Q: What does HSE06 give for Rb₂ScInO₄ (space group P2/m, No. 10)?
A: The calculated band gap is 4.37 eV.